Calculated properties

Compound; Symmetry; Case; Functional; Remark; Result
Cl-adsorbed Rh(100) (θ = 10.5 Cl/nm², initially adsorbate-free surface); -; 1.15 nm^2 surface supercell; r²SCAN+rVV10; "from a provisional projection; its electronic state is in doubt; r2SCAN+rVV10's magnetism here may be an artefact"; "mean ICOHP of the intact Rh–Rh back bonds before modification, for surface Rh bonded to 2 Cl of the added atoms -1.33 eV; avg. ICOHP (Rh–Rh back bonds, intact), after modification, surface Rh bound to 2 added Cl -1.17 eV"
Y- and H-doped o-HfO2 (Pca2₁), Y on 3.12% of cation sites and H on 1.56% of anion sites; -; zero stress, one Hf31YO63H special quasirandom structure (SQS); r²SCAN; -; "tr(ε^S)/3 (static, relative) 21.5; static dielectric constant for E ∥ a (long axis), clamped cell 19.0; low-frequency dielectric constant along [010], clamped cell 23.3; clamped static relative permittivity along the polar axis c 22.3"
surface reaction CH3CH2OH* → CH3CHOH* + H* on the (0001) face of ruthenium at an initial methylcyclopentadienyl (MeCp) coverage of 1.9 nm⁻²; -; cell cross-section 1.59 nm^2; rev-vdW-DF2; this method missed its lab check on clean surfaces' barriers; "barrier height from the adsorbed reactant to the transition state 0.89 eV; ETS − E(separately adsorbed products) 1.10 eV"
bare Ag(111) substrate; -; ordered monolayer of the phosphonic acid C2H7O3P (R-PO(OH)2 → RPO3H* + ½ H2, R = ethyl); optB88-vdW on rev-vdW-DF2 geometries; this kind of calculation missed its lab check; grafting density giving the lowest per-molecule energy (of 3.47, 3.97 and 4.63) 3.97 molecules/nm²
clean Si0.5Ge0.5(100)-p(2×2) with buckled dimers; -; "surface Ge atom (bonded to 2 Si and Ge, and to Cl of the adsorbate; 0.5 Å below the adsorbate-free surface's top heavy atom) beside reacted ClF3 (split into Cl (on Ge) and 3 × F (on Si)), coverage 0.82 × 10¹⁴ cm⁻²"; r²SCAN ΔSCF on r²SCAN+rVV10 geometries; "one random arrangement of the alloy; a 3p hole stands in for the 3d one; other products may be lower"; "Ge 3d5/2 binding energy (referenced to the vacuum level of the adsorbate-free surface, calibrated to one measured line) 34.49 eV; Ge 3d5/2 binding energy shift relative to the substrate peak 0.57 eV; initial-state contribution to the Ge 3d5/2 core-level shift relative to the substrate peak 0.35 eV; final-state (screening) contribution to the Ge 3d5/2 binding energy shift from the substrate line 0.22 eV"
gaseous Mg(SMe)2; -; name: bis(methanethiolato)magnesium; G0W0@ωB97X-D3(BJ)//ωB97X-D3(BJ); -; binding energy of occupied level 1, counted from the highest, with levels of like energy grouped 8.9 eV
amorphous InGaZnO_x (In/Ga/Zn molar ratio 1/4/1); -; "O atom (bonded to 3 Ga and 1 Zn; 2.46 Å from the defect) at an O vacancy (charge 0; the missing O was bonded to 1 In, 1 Ga and 1 Zn; nearest metals Ga at 1.5 Å, In at 1.6 Å, Zn at 2.2 Å, Ga at 3.3 Å and Ga at 3.6 Å)"; LAK on r²SCAN geometries; "such values missed their lab check; a learned potential made the glass; the sign means little, as η is near 1"; NQCC C_Q for ¹⁷O -2.29 MHz
amorphous InGaZnO_x (In/Ga/Zn molar ratio 1/1/4); -; "Zn atom (bonded to 4 O; 3.17 Å from the defect) at an O vacancy with one H 2.9 Å away (charge -1; as H on metal; the missing O was bonded to 4 Zn; the metals nearest to the vacant site are Zn at 1.1 Å, Zn at 1.6 Å, Zn at 2.2 Å, Zn at 3.2 Å and Zn at 3.3 Å)"; LAK on r²SCAN geometries; "such values missed their lab check; a learned potential made the glass; metals trap two of the electrons, and in HSE06 such forms are almost never as stable as charge +1; includes a lasting rearrangement of the glass"; ⁶⁷Zn quadrupolar coupling constant C_Q 36.2 MHz
diamond(111) face saturated with one H per topmost C atom; -; "Cl atom (in Cl3Hf; bonded to Hf; one of 3 alike) of the adsorbed product of the step C-H* + HfCl4 → C-HfCl3* + HCl, coverage 1.14 × 10¹⁴ cm⁻²"; HSE06 ΔSCF on r²SCAN+rVV10 geometries; "not checked against measurements; the product may have lower forms"; EB(Cl 2p3/2) − EB(Cl 2p3/2, Cl bonded to Hf in HfCl4 gas) -2.33 eV
H-terminated Si(110) (apart from the reaction site); -; loss peak (mostly the Si-H stretch of SiH bonded to three Si) in the infrared difference spectrum (after less before, reacting groups only, field normal to the surface, 20 cm-1 line width) of the step Si2H6(g) → SiH3* + SiH3* (at two bonded surface atoms (bare Si and bare Ge)), supercell cross-section 1.3 nm²; r²SCAN+rVV10; the product may have lower forms; band position (harmonic approximation) 2140 cm⁻¹
cubic In2O3; -; molybdenum–nitrogen defect pair (Mo_In–N_O), charge +1, spin 1/2, on the In site with 6 O at a mean 2.19 Å, about C1 symmetry, nucleus: In with 6 O at 2.12 to 2.27 Å, 3.37 Å from the atom with the most spin; HSE06; the isotropic part lacks core polarization; "principal ¹¹⁵In hyperfine coupling constant of smallest magnitude 179 MHz; indium-115 hyperfine tensor eigenvalue with the second-largest absolute value 179 MHz; largest-magnitude principal value of the ¹¹⁵In hyperfine tensor 191 MHz"
Nb in place of one W atom in the top plane of the W(100) surface; -; -; rev-vdW-DF2; this method missed its lab check on pure metals; "reaction energy ΔE for host + Nb(s) → Nb-substituted host + W(s) -0.88 eV; energy of segregation from the corresponding site 4.6 Å deep to this site (negative if favorable) -0.70 eV"
monoclinic HfO2; #14; nitrogen–vacancy defect pair (N_O–V_O), on O bonded to 4 Hf at 2.20 Å on average and O bonded to 4 Hf at 2.20 Å on average, magnetization 0 μB per cell at charge -1 and 1 μB per cell at charge -2, not the lowest-energy form at charge -2; HISS; "the pair isn't bound at some charges; this method missed its lab check"; "(2-/-) defect level above the top of the valence band 6.39 eV; (2-/-) defect level below the bottom of the conduction band 0.19 eV"
cubic GaAs; #216; Bi substituting for As at the As core of a 30° Shockley partial, Burgers vector 1/6⟨112⟩, line along ⟨110⟩, glide plane (111), core structure: glide set, with its core atoms paired along the line, one defect per 16.0 Å of line; HSE06 on r²SCAN geometries; the same calculation in r2SCAN missed its lab check in Si; "defect–dislocation binding energy at EF = EV + 0.12 eV, positive for attraction 0.36 eV; defect–dislocation binding energy at EF = EV + 0.93 eV, positive for attraction 0.47 eV"
ZrCl3⁺ channel of electron-impact ionization of gaseous Zr(allyl)Cl3, with loss of a neutral allyl radical and 2 e⁻ outgoing; -; -; CCSD(T)//ωB97X-D3(BJ); not checked against measurements; minimum energy thermochemically required for the reaction at 0 K 10.66 eV
cubic AlSb; -; silicon-on-aluminum substitution, net charge -1, off-centre Si in the optimised geometry, akin to an interstitial with an adjacent vacancy, scattering by mobile carriers omitted; r²SCAN + T-matrix and Boltzmann transport; "this method missed its lab check on dopants that give free carriers; the defect's scattering is probably a little low"; "defect concentration for a 10% reduction in lattice thermal conductivity at 300 K 1.3e+18 cm^-3; defect concentration for a 50% reduction in lattice thermal conductivity at 300 K 1.9e+19 cm^-3"
adsorbate-free GaSb(110); -; "etch step *SbH2 + *SbH → *Sb + SbH3(g) (SbH3 forming from SbH2 and a neighbouring SbH; once the site has reacted with 3 HBr), supercell cross-section 1.58 nm²"; r²SCAN+rVV10; "other bonds change too; the initial surface may have a lower form"; ΔZPE of reaction to the separated products -0.04 eV
bulk CdTe (F-43m) in which 1.56% of the tellurium sites are occupied by chlorine (impurity density 2.3×10²⁰ cm⁻³); -; periodic impurity array (q = 0), undoped r2SCAN+rVV10 latt. params., w/o SOC; LAK on r²SCAN geometries; not checked against measurements; free-electron-to-donor ratio n/ND 1
wurtzite GaN; P63mc; Mn on Ga's site next to Si on Ga's site, charge 0, spin 5/2, about Cs symmetry, nucleus: Ga with 4 N at 1.91 to 1.97 Å, 3.19 Å from the atom with the most spin, mean of 2 alike; DD-PBE0 on HSE06 geometries; -; "⁶⁹Ga quadrupole coupling constant -11.0 MHz; local spin population from Voronoi analysis 0.008 electrons"
solid FeNi2(acac)3(hfac)4; -; molecular crystal, space group P21, 2 formula units per primitive cell, an ordered model of a disordered crystal; rev-vdW-DF2; "this method missed its lab check on differences between like compounds; this functional's sublimation energies depend on the pseudopotentials"; "electronic energy change on sublimation (no vibrational terms) 187.0 kJ mol⁻¹; estimated sublimation enthalpy ΔH_sub at 298 K (static ΔE_sub − 2RT) 182.0 kJ mol⁻¹; energy cost of breaking up the lattice into free molecules without geometry relaxation 203.4 kJ mol⁻¹; conformational energy change from the in-crystal to the relaxed gas-phase geometry -16.4 kJ mol⁻¹"
amorphous InGaZnO_x (In/Ga/Zn molar ratio 3/2/1); -; "O atom (bonded to 2 In and 1 Ga; 3.29 Å from the defect) at an O vacancy holding one H (charge -1; as H on metal; the missing O was bonded to 3 In; nearest metals In at 1.9 Å, In at 2.0 Å, In at 2.4 Å, In at 3.0 Å and Ga at 3.5 Å)"; LAK on r²SCAN geometries; "such values missed their lab check; a learned potential made the glass; metals trap two of the electrons, and in HSE06 such forms are almost never as stable as charge +1"; NQCC C_Q for ¹⁷O -4.23 MHz
chlorinated α-Al2O3(0001) surface holding 5.1 bridging OH and 5.1 terminal Cl per nm²; -; "O atom (in C9H21O3Ti; bonded to C and Ti, and to Al of the surface; one of 2 alike) of the adsorbed product of the step O-H* + Ti(OiPr)4 → O-Ti(OiPr)3* + iPrOH, coverage 0.73 × 10¹⁴ cm⁻²"; HSE06 ΔSCF on r²SCAN+rVV10 geometries; "not checked against measurements; the product may have lower forms"; ΔEB O 1s vs. gas-phase Ti(OiPr)4 O bonded to C and Ti 2.46 eV
wurtzite AlN; #186; yttrium–zirconium defect pair (Y_Al–Zr_Al), charge -1, spin 1, about Cs symmetry, nucleus: Al with 4 N at 1.88 to 1.90 Å, 5.41 Å from the atom with the most spin, mean of 2 alike; PBEsol on HSE06 geometries; sensitive to the k-mesh; "²⁷Al quadrupolar coupling constant 1.63 MHz; local spin population from Voronoi analysis 0.003 electrons"
hydroxylated α-cristobalite SiO2(101) (single silanols, 4.9 OH/nm²); -; "C atom (in a molecule with no bond to the surface; bonded to 3 H and N) of intact adsorbed MeNHNH2, coverage 0.61 × 10¹⁴ cm⁻²"; r²SCAN on r²SCAN+rVV10 geometries; -; "Bader charge on C in the ground state 0.37 e; final-state partial charge on C from Bader analysis, including the charge of the core hole -0.77 e; gain in QTAIM electron population of the adsorbate due to the core hole (exaggerates the charge transfer) 0.08"